When the etch step (*O)SiF3 + PF5(g) → *OPF4 + SiF4(g) (PF5 breaking the last Si-O back bond; once the site has reacted with 1 HF) on α-quartz SiO2(0001) with 9.7 geminal silanols per nm² (1.44 nm² cell) is calculated with r2SCAN+rVV10 (remark: this method missed its lab check on barriers; includes a rearrangement after desorption; the saddle covers only part of the step), the overall barrier height (greatest energy of any state above any preceding one, desorption steps included) is 2.91 eV.
When an O atom (bonded to 2 In and 2 Ga; 3.79 Å from the defect) at interstitial H (charge -1; as a hydroxyl; nearest metals Ga at 2.4 Å, Zn at 2.7 Å, In at 2.7 Å, Ga at 2.9 Å and Ga at 3.0 Å) in a-InGaZnO4 is calculated with r²SCAN (remark: such values missed their lab check; a learned potential made the glass; metals trap two of the electrons, and in HSE06 such forms are almost never as stable as charge +1; includes a lasting rearrangement of the glass), the electric quadrupole coupling constant C_Q of the O-17 nucleus is 2.84 MHz and the asymmetry parameter of the nuclear quadrupole interaction is 0.58.
When AlH(CH3)2Br* → AlH(CH3)Br* + CH3* on Al-terminated Al3Ta(110) is calculated with harmonic transition-state theory on optB88-vdW//rev-vdW-DF2 (remark: the same calculation in rev-vdW-DF2 missed its lab check on barriers; the barrier may be too low, as DFT didn't follow the whole path), the decadic logarithm of the forward rate coefficient in s⁻¹ at 200 °C is 4.2, the decadic logarithm of the forward rate coefficient in s⁻¹ at 300 °C is 5.4, the decadic logarithm of the forward rate coefficient in s⁻¹ at 400 °C is 6.3 and the log10 of the reverse rate coefficient in s⁻¹ per surface site at 300 °C, for unit coverages of the reacting species is 3.0.
We ran transition-state theory on r2SCAN+rVV10 on (benzene)(1,3-cyclohexadiene)ruthenium adsorbed on a full inhibitor layer of (dimethylamino)trimethylsilane (bound by SiMe3(NMe2) → SiC5H14N* + ½ H2; 1.9 per nm²) on bare Ru(0001) (1.57 nm² cell, gas at 10 Pa) (remark: not checked against measurements; with estimated vibrations) and found that its base-10 logarithm of the equilibrium fractional coverage of the intact adsorbate at 250 °C, without reactions is -8.7.
We ran HSE06 on Nb on Ti's site in tetragonal BaTiO3 (P4mm) (with the pure elements as reservoirs) (remark: the perfect host is probably unstable at 0 K; a hybrid suits this metal reservoir poorly; not checked against measurements) and found that its defect formation energy E^f for a mid-gap Fermi level is -0.13 eV, its preferred defect charge q with the electron chemical potential at mid-gap is 1 e and its defect formation energy at the valence band maximum (q = +1) is -1.81 eV.
We ran PBE0-D3(BJ)/SMD//B3LYP-D4 with no outer waters on the aqueous equilibrium [Ce(H2O)8]³⁺ + C4H4O6²⁻ ⇌ [Ce(C4H4O6)(H2O)6]⁺ + 2 H2O (ligand, in any protonation state: L-tartrate) (remark: the same calculation in ωB97M-V/SMD missed its lab check; the method's mean absolute error on like measurements is 8.8 log units) and found that its log K for binding at 25 °C is 10.9.
We ran PBE0-D3(BJ)//ωB97X-D3(BJ) on the gas-phase oxidative addition Rh(acac) + CH4 → RhH(acac)(CH3) (acac: acetylacetonate) (remark: the same calculation in ωB97M-V missed its lab check on activation energies; a ground state's spin is unsure) and found that its enthalpic barrier at 298 K from infinitely separated reactants along the triplet reaction path is 12.0 kJ mol⁻¹.
When the oxygen-vacancy pair (O_C–Va_C) in 4H-SiC (4H polytype, charge -1, spin 1/2, on the hexagonal site of C and the quasi-cubic site of C, about Cs symmetry, nucleus: Si with 4 C at 1.88 to 1.92 Å, 4.15 Å from the atom with the most spin) is calculated with r2SCAN on HSE06 geometries, the net spin within the atom's Voronoi cell is 0.006 electrons.
When the antiphase boundary with (110) as its boundary plane in AlAs (F-43m) (laterally shifted from the ideal geometry, n = 2×10²⁰ cm⁻³) is calculated with HSE06 on r2SCAN geometries (remark: not checked against measurements; the cell has little or no gap), the planar fault energy is 922 mJ/m².
We ran r2SCAN ΔSCF on r2SCAN+rVV10 geometries on a Cl atom (in Cl2Ge; bonded to Ge, and to Si of the surface) of reacted GeCl4 (split into Cl3Ge (on Ni and Si) and Cl (on Si)) on clean NiSi(010) (Pnma setting, b the shortest axis) (coverage 0.89 × 10¹⁴ cm⁻²) (remark: its lab check passed, but had no case like this; the thin slab distorts; the surface is metastable, as it has a lower form; other products may be lower) and found that its Cl 2p3/2 core-level binding energy relative to EF (calibrated against one experimental peak) is 199.14 eV.
We ran HSE06-D3(BJ)//r2SCAN+rVV10 on the reaction N-H* + Hf(NO3)4 → N-Hf(NO3)3* + HNO3 on β-Si3N4(0001) with 6.0 OH/nm² and 6.0 NH/nm² (1.50 nm² of surface per supercell) (remark: not checked against measurements; other bonds change too; the slab has a lower form) and found that its E(adsorbed products) − E(separated reactants) is -0.05 eV, its reaction energy to the fully separated products, referenced to the separated reactants is 0.49 eV and its energy required to desorb the gaseous product is 0.54 eV.
We ran HSE06 on interstitial F in amorphous In-Ga-Zn oxide (In:Ga:Zn = 5:1:3) (at a site where it rests at charge -1 as a fluoride ion, with F bonded to In at 2.17 Å, Zn at 2.20 Å, Zn at 2.23 Å, Fermi level at the conduction band minimum, against ½F2) (remark: a learned potential made the glass; not checked against measurements; one site in one model) and found that its E_f (q = -1) is -2.72 eV.
We ran PBEsol ΔSCF on r2SCAN+rVV10 geometries on an F atom (in F4S; bonded to S, and to Co of the surface) of reacted SF6 (split into F4S (on Co) and 2 × F (on Co)) on clean Co(0001) (coverage 1.19 × 10¹⁴ cm⁻²) (remark: not checked against measurements; other products may be lower) and found that its ΔBE(F 1s) vs. F bonded to S in SF6(g) (adsorbate-free surface work function Φ added) is -5.16 eV.
When the reaction Ge-H* + BCl3 → Ge-BCl2* + HCl (ligand exchange on a hydrogen-ended surface) on Ge(100)-(2×1):H, one H per surface dimer atom (slab model with a 1.28 nm² lateral cell) is calculated with transition-state theory on ωB97M-V//r2SCAN+rVV10 with a CCSD(T) cluster correction (remark: not checked against measurements), the lg(k/s⁻¹), adsorbed state → TS, at 300 °C is 0.5 and the lg(k/s⁻¹), adsorbed state → TS, at 400 °C is 2.4.
When the gas-phase ion-pair formation e⁻ + AsO(OH)2 → As(OH)2⁺ + O⁻ + e⁻ is calculated with r2SCAN-D4//ωB97X-D3(BJ) (remark: not checked against measurements), the thermochemical threshold at 0 K is 9.87 eV.
When an H atom (neighbours Ga at 1.55 Å (which has 4 O); nearest O at 2.33 and 2.43 Å) at interstitial H (charge -1; as H on metal; nearest metals Ga at 1.5 Å, Zn at 2.6 Å, Ga at 3.0 Å, Ga at 3.0 Å and Ga at 3.1 Å) in a-In–Ga–Zn–O with cation ratio In:Ga:Zn = 1:3:2 is calculated with HSE06 on r2SCAN geometries (remark: such values missed their lab check, which had only other elements; a learned potential made the glass; usually not the lowest form at this charge), the ²H quadrupole coupling constant C_Q is 0.077 MHz and the asymmetry parameter of the nuclear quadrupole interaction is 0.07.